{"formula": "YPSe", "sg": "Pnma", "xc": "r2SCAN meta-GGA", "electrons per atom (filled shells, Y 4d)": 2.0, "electrons per atom (filled shells, P 3p)": 3.5, "electrons per atom (filled shells, Se 4p)": 4.6, "band centre from the Fermi level (filled shells, Se 4p) [eV]": -2.49}
{"formula": "Sr2Hf3S8", "sg": "C2/m", "xc": "r²SCAN+rVV10", "electrons per atom (filled shells, Hf 5d)": 2.6, "electrons per atom (filled shells, S 3p)": 4.9, "band centre from the valence band top (filled shells, S 3p) [eV]": -1.96}